Relaxed structures from a DFT study of Cu substituting for Si at the coincidence interface of Si-terminated CoSi2(111) with N-terminated wurtzite AlN(000-1)

They can include metastable forms and reference structures, such as a clean host or a free molecule. Learned potentials proposed many of the starting structures, and made any amorphous part.

A slab (Al52Co36N52Si72, net moment 8 μB), relaxed in r2SCAN with the first 53 atoms held:
212
Lattice="11.2757 0 0 -5.6379 9.765 0 0 0 33.66" pbc="T T F"
N 0.176 6.709 13.651
N 9.715 0.719 13.846
N 4.488 2.232 13.799
N 7.559 2.936 13.782
N -0.649 3.712 13.794
N 2.351 4.533 13.793
N 5.415 5.24 13.789
N -2.798 5.924 13.778
N 3.19 7.514 13.79
N 6.253 8.213 13.85
N -2.012 8.928 13.806
N 0.988 9.7 13.783
N 1.488 1.466 13.862
Al 6.229 1.706 14.346
Al 3.259 0.918 14.441
Al 9.303 2.517 14.44
Al 4.09 4 14.354
Al 7.144 4.7 14.353
Al -1.04 5.482 14.376
Al 1.856 6.281 14.371
Al 4.889 6.96 14.434
Al -0.272 8.388 14.364
Al 1.117 3.248 14.46
Al -3.301 7.631 14.463
Al 2.716 9.279 14.459
Al 0.179 0.21 14.569
Si 2.111 7.807 16.637
Si -1.71 7.852 16.642
Si 2.057 1.276 16.737
Si 9.616 1.294 16.721
Si 0.177 4.501 16.654
Si 5.817 7.832 16.716
Si 5.848 1.311 16.752
Si 3.943 4.515 16.758
Si 7.682 4.557 16.756
Co 0.189 6.721 16.759
Co 0.189 0.208 17.189
Co 3.943 0.233 17.203
Co 7.775 0.165 17.151
Co -1.701 3.445 17.211
Co 1.996 3.418 17.222
Co 3.966 6.725 17.178
Co -3.564 6.808 17.154
Co 5.824 3.458 17.36
Si -1.681 5.663 17.95
Si 2.048 5.628 17.963
Si 0.211 8.884 17.974
Si 7.712 2.344 18.084
Si 0.158 2.354 18.128
Si 3.924 2.384 18.12
Si 5.842 5.656 18.052
Si -3.567 8.929 18.094
Si 3.972 8.88 18.094
N 3.217 0.963 6.501
N 9.28 2.46 6.535
N -1.117 5.464 6.54
N 1.918 6.22 6.549
N 4.951 6.963 6.501
N 0.185 0.208 6.618
N 6.249 1.709 6.552
N 1.04 3.209 6.615
N 4.084 3.958 6.626
N 7.12 4.71 6.625
N -3.295 7.72 6.614
N -0.257 8.466 6.622
N 2.789 9.22 6.617
Al 4.521 2.151 6.914
Al 7.562 2.907 6.924
Al -0.746 3.725 6.906
Al -2.796 5.951 6.948
Al 0.194 6.661 6.909
Al 3.241 7.415 6.899
Al 6.196 8.172 6.949
Al -2.011 9.037 6.942
Al 6.676 0.004 6.958
Al 9.714 0.766 6.961
Al 1.549 1.443 6.952
Al 2.331 4.514 6.953
Al 5.37 5.275 6.954
N 9.728 0.695 8.9
N 1.463 1.46 8.899
N 4.507 2.221 8.904
N 7.557 2.976 8.905
N -0.663 3.701 8.885
N 2.355 4.448 8.894
N 5.383 5.208 8.905
N -2.882 5.973 8.889
N 0.175 6.737 8.889
N 3.222 7.495 8.884
N 6.264 8.24 8.896
N -1.995 8.96 8.889
N 1.051 9.718 8.897
Al -1.119 5.46 9.343
Al 1.923 6.232 9.346
Al 0.18 0.21 9.448
Al 3.209 0.962 9.391
Al 6.247 1.723 9.384
Al 9.298 2.465 9.385
Al 1.05 3.208 9.43
Al 4.085 3.959 9.431
Al 7.115 4.711 9.428
Al 4.949 6.982 9.385
Al -3.295 7.721 9.43
Al -0.26 8.473 9.405
Al 2.785 9.222 9.428
N 3.204 0.951 11.346
N 6.242 1.71 11.337
N 9.301 2.456 11.336
N -1.121 5.448 11.282
N 1.929 6.228 11.287
N 4.95 6.985 11.337
N -0.273 8.48 11.316
N 0.181 0.21 11.377
N 1.065 3.21 11.357
N 4.085 3.977 11.359
N 7.124 4.713 11.352
N -3.301 7.709 11.353
N 2.777 9.242 11.351
Al 0.179 6.713 11.764
Al 9.722 0.715 11.907
Al 1.482 1.46 11.916
Al 4.503 2.212 11.862
Al 7.561 2.949 11.851
Al -0.674 3.713 11.854
Al 2.346 4.493 11.862
Al 5.393 5.235 11.864
Al -2.831 5.955 11.855
Al 3.208 7.486 11.852
Al 6.248 8.222 11.91
Al -2.002 8.96 11.871
Al 1.028 9.718 11.858
Si 7.717 0.202 19.549
Si -3.569 6.734 19.539
Si 0.19 6.722 19.49
Si 3.954 6.72 19.546
Si 0.188 0.207 19.578
Si 3.945 0.217 19.566
Si -1.698 3.458 19.564
Si 2.054 3.458 19.577
Si 5.826 3.465 19.633
Co -1.668 5.651 20.227
Co 2.048 5.651 20.236
Co 0.193 8.866 20.238
Co 7.715 2.363 20.342
Co 5.833 5.652 20.324
Co -3.567 8.893 20.34
Co 3.947 8.885 20.337
Co 0.18 2.375 20.362
Co 3.935 2.376 20.364
Si 2.064 1.292 21.113
Si 5.828 1.271 21.08
Si 9.584 1.286 21.109
Si 0.188 4.559 21.082
Si 3.934 4.569 21.071
Si 7.727 4.56 21.065
Si -1.682 7.802 21.082
Si 2.066 7.8 21.084
Si 5.83 7.806 21.099
Si 7.716 2.376 22.643
Si -1.677 5.64 22.571
Si 2.069 5.639 22.577
Si 5.836 5.638 22.631
Si -3.557 8.889 22.646
Si 0.198 8.881 22.578
Si 3.954 8.886 22.645
Si 0.195 2.381 22.661
Si 3.953 2.378 22.658
Co 2.074 1.294 23.409
Co 5.835 1.279 23.376
Co 9.592 1.29 23.405
Co 0.196 4.562 23.372
Co 3.945 4.56 23.369
Co 7.726 4.556 23.363
Co -1.673 7.799 23.372
Co 2.068 7.799 23.375
Co 5.837 7.805 23.396
Si 5.836 3.466 24.138
Si 0.196 0.206 24.169
Si 3.959 0.199 24.159
Si 7.709 0.198 24.16
Si -1.679 3.472 24.153
Si 2.071 3.475 24.158
Si -3.551 6.719 24.153
Si 0.197 6.72 24.163
Si 3.949 6.722 24.154
Si 2.078 1.293 25.706
Si 5.837 1.288 25.679
Si 9.595 1.292 25.703
Si 0.198 4.554 25.677
Si 3.953 4.552 25.674
Si 7.72 4.552 25.669
Si -1.676 7.802 25.676
Si 2.074 7.802 25.678
Si 5.837 7.804 25.697
Co 3.96 0.207 26.448
Co 7.715 0.208 26.448
Co -1.681 3.466 26.441
Co 2.079 3.467 26.446
Co 5.837 3.465 26.426
Co -3.557 6.717 26.442
Co 3.957 6.718 26.442
Co 0.2 0.208 26.455
Co 0.2 6.719 26.456
Si 0.198 2.386 27.1
Si 3.963 2.382 27.089
Si 7.712 2.383 27.088
Si -1.68 5.633 27.103
Si 2.079 5.635 27.106
Si 5.838 5.629 27.087
Si -3.554 8.883 27.102
Si 0.2 8.886 27.109
Si 3.953 8.884 27.103
